DFT results

Calculations on an O atom (neighbours Ga at 1.85 Å (which has 5 O), In at 2.08 Å (4 O), In at 2.10 Å (6 O); 3.79 Å from the defect) at an O vacancy (charge 0; the missing O was bonded to 3 In and 1 Ga; nearest metals In at 1.9 Å, In at 2.0 Å, In at 2.5 Å, Ga at 2.5 Å and Ga at 2.9 Å) in amorphous InGaZnO4 with LAK on r2SCAN geometries (remark: such values missed their lab check; a learned potential made the glass; the sign means little, as η is near 1) yield a C_Q (e²qQ/h) of ¹⁷O of 2.73 MHz and an electric field gradient asymmetry parameter of 0.97. With LAK on r2SCAN geometries, we obtain for an O atom (bonded to 3 In and 1 Zn; 3.23 Å from the defect) at an O vacancy holding one H (charge +1; as H on metal; the missing O was bonded to 1 In and 2 Ga; nearest metals In at 1.9 Å, Ga at 2.4 Å, Ga at 2.7 Å, Zn at 3.2 Å and Zn at 3.3 Å) in amorphous mixed oxide of indium, gallium and zinc in the atomic proportions 2:1:1 (remark: such values missed their lab check; a learned potential made the glass) a C_Q (e²qQ/h) of ¹⁷O of 1.31 MHz. With r²SCAN, we obtain for an O atom (bonded to 2 In and 2 Ga; 3.15 Å from the defect) at interstitial H (charge -1; as H on metal; nearest metals Zn at 1.6 Å, In at 1.9 Å, In at 3.0 Å, Zn at 3.3 Å and Zn at 3.3 Å) in amorphous In-Ga-Zn oxide (In:Ga:Zn = 2:2:1) (remark: such values missed their lab check; a learned potential made the glass; usually not the lowest form at this charge; includes a lasting rearrangement of the glass) a C_Q (e²qQ/h) of ¹⁷O of -1.94 MHz and an electric field gradient asymmetry parameter of 0.52. Calculations on an O atom (bonded to 1 In, 1 Ga and 1 Zn at 1.82 to 2.12 Å) in amorphous In-Ga-Zn oxide (In:Ga:Zn = 1:2:1) (defect-free, quenched sample 1) with HSE06 on r2SCAN geometries (remark: such values missed their lab check; a learned potential made the glass) yield a C_Q (e²qQ/h) of ¹⁷O of 4.77 MHz. Calculations on an O atom (bonded to 2 In and 2 Zn; 3.32 Å from the defect) at an O vacancy (charge +2; the missing O was bonded to 4 In; nearest metals In at 2.3 Å, In at 2.4 Å, In at 2.5 Å, In at 2.6 Å and In at 3.6 Å) in amorphous mixed oxide of indium, gallium and zinc in the atomic proportions 3:1:1 with r²SCAN (remark: such values missed their lab check; a learned potential made the glass) yield a C_Q (e²qQ/h) of ¹⁷O of -3.51 MHz and an electric field gradient asymmetry parameter of 0.29. Calculations on an O atom (bonded to 3 Ga; 3.47 Å from the defect) at interstitial H (charge -1; as a hydroxyl; nearest metals Ga at 2.4 Å, Zn at 2.6 Å, In at 2.9 Å, Zn at 3.0 Å and Zn at 3.0 Å) in amorphous mixed oxide of indium, gallium and zinc in the atomic proportions 1:3:2 with r²SCAN (remark: such values missed their lab check; a learned potential made the glass; metals trap two of the electrons, and in HSE06 such forms are almost never as stable as charge +1; includes a lasting rearrangement of the glass) yield a C_Q (e²qQ/h) of ¹⁷O of 6.02 MHz and an electric field gradient asymmetry parameter of 0.42. Calculations on an O atom (bonded to 2 In and 1 Ga; 2.81 Å from the defect) at an O vacancy holding two H (charge 0; as two H on metals; the missing O was bonded to 4 In; nearest metals In at 1.9 Å, In at 2.2 Å, In at 2.4 Å, In at 2.4 Å and Ga at 3.4 Å) in amorphous In-Ga-Zn oxide (In:Ga:Zn = 3:1:2) with LAK on r2SCAN geometries (remark: such values missed their lab check; a learned potential made the glass) yield a C_Q (e²qQ/h) of ¹⁷O of 4.48 MHz. Calculations on an O atom (bonded to 1 In and 2 Ga at 1.83 to 2.11 Å) in amorphous mixed oxide of indium, gallium and zinc in the atomic proportions 1:1:2 (quenched, defect-free, sample ID 4) with LAK on r2SCAN geometries (remark: such values missed their lab check; a learned potential made the glass) yield a C_Q (e²qQ/h) of ¹⁷O of 5.78 MHz.